DFT results

| Formula | Symmetry | System | Theory | Electron-phonon mass enhancement parameter λ | Electronic mean free path at T = 300 K [nm] |
|---|---|---|---|---|---|
| orthorhombic PdSeTe | Pmn2<sub>1</sub> | - | PBEsol | 0.750 | 3.641 |
| orthorhombic titanium monosilicide | Cmcm | - | r2SCAN | 0.152 | 15.21 |
| orthorhombic Mo<sub>2</sub>PSi | Pmn2<sub>1</sub> | - | r2SCAN | 0.473 | 3.611 |
| CaLaAgCu | F-43m | - | r2SCAN | 0.515 | 4.892 |
| orthorhombic MgSnZnZr | Pmmm | - | r2SCAN | 0.208 | 15.63 |
| orthorhombic Ge<sub>4</sub>MoTi | Cmmm | - | r2SCAN | 0.360 | 8.071 |
| TiAl3 | Pmmm | on the lattice of NiAl3 | PBEsol | 0.332 | 8.535 |
| orthorhombic Hf<sub>2</sub>N<sub>3</sub>Nb<sub>2</sub> | Imm2 | on the lattice of Hf2W2N3 | r2SCAN | 0.619 | 4.006 |